Computed values

HSE06@PBE predicts that a sheet of GeSe has an IP of 4.4 eV.
r2SCAN gives a sheet of In2Ga2SSe3 (+1.2% biaxial strain in its plane) (remark: doubtful) an IP of 6.3 eV.
r2SCAN gives an isolated sheet of ZrSSe (remark: doubtful) an IP of 6.1 eV.
r²SCAN+rVV10 gives a sheet of InGaS2 (remark: doubtful) an IP of 6.8 eV.
PBE gives an isolated sheet of Ga₂Bi₂SeTe₂S₃ (remark: doubtful) an IP of 5.3 eV.
LDA predicts that an isolated sheet of TiPbBr₆ (+1.6% uniaxial strain along the shortest lattice vector) has an IP of 6.8 eV.
PBE0@PBE predicts that an isolated sheet of AlCl₃ (biaxial strain ε∥ = +2%) has an IP of 9.4 eV.
RPBE predicts that an isolated sheet of ordered MoS₀.₅Se₁.₅ (+4% uniaxial strain along the shortest lattice vector, other dimensions fixed) (remark: doubtful) has an IP of 5.2 eV.
PBE predicts that an isolated sheet of GaS has an IP of 6.3 eV.
SCAN gives an isolated sheet of ZrHf₂S₆ (biaxial strain ε∥ = +2%) an IP of 6.8 eV.
HSE06 predicts that an isolated sheet of SnCdI₄ (lattice parameters set to PbSnI₄ values) has an IP of 6.6 eV.
LDA+U predicts that an isolated sheet of Bi₂MnSe₄ has an IP of 5.6 eV.